Computed values

Calculations on hexagonal AlIn3Ho5 [P63/mcm, No. 193] (wavelength: 633, thickness: 10) with PBEsol yield a smallest eigenvalue of the plasma frequency tensor of 1.53 eV, a ratio of the two largest principal plasma energies (smaller/larger) of 0.64, a reflectance (633 nm) of 59 %, a plasmonic figure of merit −ε′/ε″ at 633 nm of 0.53, a L* of 77 and an a* value of 3. Calculations on trigonal Hf6O [P-31c, No. 163] with r2SCAN yield a K_0 of 134 GPa. With r2SCAN, we obtain for the (100) surface of Ca3AlN [Pm-3m] an electron work function of 2.70 eV. Calculations on monoclinic Al2CuGeSiAs5 [C2, No. 5] with HSE06 yield a magnetization M of 0.00 μB/atom.